{"formula": "CH2C(C)C(CHC)CHCHCC/Ru(10-11) adsorption system", "xc": "rev-vdW-DF2", "minimum adsorbate–surface C–Ru distance [Å]": 1.99, "longest carbon-carbon bond length in the adsorbate [Å]": 1.48}